With r2SCAN with HSE06 band edges, we obtain for PtBi on Si(001) (remark: this method failed its lab check) an n-type barrier height of 0.69 eV and a p-type barrier height of 0.43 eV.

With r2SCAN+rVV10 with HSE06 band edges, we obtain for a P63/mmc BaAgP (0001)/Fm-3m CaF2 (111) stack a VBO (BaAgP relative to CaF2) of 8.72 eV and a CBO (BaAgP relative to CaF2) of -0.04 eV.

Calculations on Ge0.96875Sn0.03125/AlAs on GaAs(110) with HSE06 with spin–orbit coupling (remark: this method failed a lab check: barrier for electrons) yield a CBO (AlAs relative to Ge0.96875Sn0.03125) of 0.057 eV.

With r²SCAN, we obtain for crystalline Mo3AlC4 on amorphous ZrO2 with 2 O/nm² between them (remark: a learned potential made the glass) a vacuum WF of the gate electrode with the dielectric removed of 4.946 eV and a W_sep (unrelaxed) of 2.782 J/m2.

With r2SCAN+rVV10, we obtain for the Fm-3m VH2 (111)/P-3m1 Ag2BaS2 (0001) interface a shortest interatomic distance across the interface of 1.93 Å and an interface dipole barrier of -0.24 eV.

With a dielectric-dependent hybrid with spin–orbit coupling, we obtain for Y0.5Bi0.5ScO3/CaHf0.25Ti0.75O3 on NaTaO3(001) a VBO (Y0.5Bi0.5ScO3 relative to CaHf0.25Ti0.75O3) of 1.164 eV, a calculated band gap Eg of Y0.5Bi0.5ScO3 of 4.143 eV and a calculated band gap Eg of CaHf0.25Ti0.75O3 of 4.071 eV.

Calculations on Sc3Mo on amorphous Al2O3 with r²SCAN (remark: a learned potential made the glass) yield a vacuum WF of the gate electrode with the dielectric removed of 3.019 eV and a W_sep (unrelaxed) of 4.180 J/m2.

With dielectric-dependent PBE0, we obtain for amorphous SiO2 on SiGe (remark: a learned potential made the glass; this method failed its lab check) a calculated insulator band gap of 9.830 eV.